First-principles data

MACE-MPA-0 (machine-learned potential) gives YTaO₄ (yttrium tantalate) (space group P2₁) a Debye characteristic temperature from elastic data of 459.7 K.
MACE-MPA-0 (machine-learned potential) gives KNaLi6Pb2O8 (space group P1) a Debye characteristic temperature from elastic data of 352.5 K.
DFT (PBE) predicts that InAlS₃ (space group R3̄) has a Debye characteristic temperature from elastic data of 353.9 K.
MACE-MPA-0 (machine-learned potential) gives Ga₂AlAsSb₂ (space group Imm2) a Debye characteristic temperature from elastic data of 258.9 K.
DFT (PBEsol) gives In₃GaSb₂P₂ (space group Cmm2) (remark: doubtful) a Debye characteristic temperature from elastic data of 246.7 K.
MACE-MPA-0 (machine-learned potential) predicts that BiSbSTe₂ (space group Cm) has a Debye characteristic temperature from elastic data of 109.7 K.
vdW-DF-cx gives Cd₄Te₃Se (space group P4̄3m) a Debye characteristic temperature from elastic data of 143.6 K.
MACE-MPA-0 (machine-learned potential) predicts that Y₃NbO₇ (space group Cmcm) has a Debye characteristic temperature from elastic data of 556.1 K.
DFT (PBE) gives Cd2SeS (space group P-4m2) a Debye characteristic temperature from elastic data of 191.1 K.
rigid-ion Morse (force field) gives MgZnGeSiO₆ (space group R3) a Debye characteristic temperature from elastic data of 665.4 K.
MACE-MPA-0 (machine-learned potential) gives SrCH₂O₃Cl (space group C2/m) a Debye characteristic temperature from elastic data of 315.9 K.
DFT (r2SCAN) gives Si₂SnC (space group P31m) a Debye characteristic temperature from elastic data of 529.6 K.